First-principles data

DFT-HSE06 run on tetragonal AgAl3As2Te2 [P-4m2, #115] finished: magnetic moment = 0.00 μB/atom
DFT-r2SCAN run on tetragonal Hf2MoIn [P4/mmm, #123] finished: magnetic moment = 0.00 μB/atom
DFT-HSE06 run on cubic Cu4TiTe4 [P-43m, #215], temperature: 300 finished: lattice part of the thermal conductivity parallel to c at 300 K (Boltzmann transport theory, HSE06 hybrid DFT) = 3.37 W m⁻¹ K⁻¹
DFT-r2SCAN run on tetragonal TiRhAl5 [P4/mmm, #123] finished: density = 4.25 g cm⁻³, energy relative to competing phases = 23 meV/atom, atomization energy per atom = 4.62 eV per atom, total DOS at the Fermi energy = 0.36 per eV per atom
DFT-r2SCAN run on L12 Cu3Au finished: Fermi velocity (RMS average) = 10.31 10⁵ m/s, a-axis plasma energy ħω_p = 7.58 eV, ω_p,b = 7.58 eV, ω_p,c = 7.58 eV
r²SCAN+rVV10, from the optical spectrum run on monoclinic Ca2RuGe2 [C2/m, #12] finished: Drude plasma energy ħω_p = 2.63 eV
DFT-r2SCAN run on eta′-Cu6Sn5, (111)-oriented surface finished: surface energy σ = 0.88 J m-2
DFT-r2SCAN run on monoclinic CsNa2Be6(BO3)5 [C2, #5] finished: shear modulus μ = 42 GPa, modulus of elasticity in tension = 111 GPa
r²SCAN's bands fitted to HSE06's (with spin-orbit coupling) run on orthorhombic BaCaSn [Pnma, #62] finished: band-gap energy of the bands employed, from HSE06 with spin-orbit coupling (SOC) = 0.54 eV
r²SCAN+rVV10, from the Fermi surface run on tetragonal Ta5Ga2As [I4/mcm, #140] finished: mean intraband plasma frequency = 2.65 eV
r²SCANh run on montroydite (mercury monoxide) [Pnma, #62] finished: computed min. direct gap = 2.78 eV, computed SOC-corrected band gap = 2.39 eV, density = 10.77 g cm⁻³, energy relative to competing phases = -362 meV/atom [expt.: band gap = 1.9 eV (montroydite), density = 11.23 g/cm³ (orthorhombic)]
AMSET without the carriers' screening of phonons (r²SCAN's bands fitted to HSE06's, with spin-orbit coupling) run on trigonal CaCdSeS [P3m1, #156] finished: AMSET hole drift mobility at T = 900 K = 3 cm²/Vs, maximum p-type power factor at 900 K from AMSET = 5.9 μW/(cm K²), Seebeck coefficient calculated with AMSET at 900 K and a hole concentration of 10¹⁹ cm⁻³ = 500 μV/K, peak p-type ZT at 900 K with an assumed lattice thermal conductivity = 0.41, hole drift mobility along the second-best axis at T = 900 K from AMSET = 1 cm²/Vs, polar optical phonon scattering rate of holes in the pure crystal at 900 K = 546.0 per ps
DFT-HSE06 run on rhombohedral LiSr3RuO6 [R-3c, #167] finished: computed bandgap energy = 2.93 eV
r²SCAN+rVV10 run on K6PbSe4 [P63mc] finished: incompressibility = 15 GPa
Boltzmann equation in r²SCAN, with Ga's mass set to 27 run on Y4Ga4O11 [P1], temperature: 300, grain: 20, mass of: Ga, mass: 27.0 finished: orientationally averaged lattice thermal conductivity κ_lat with boundary scattering in 20 nm grains and the mass of one element changed (r²SCAN-BTE, T = 300 K) = 1.97 W m⁻¹ K⁻¹
DFT-r2SCAN run on rhombohedral CuInAl4S8 [R3m, #160] finished: magnetic moment = 0.00 μB/atom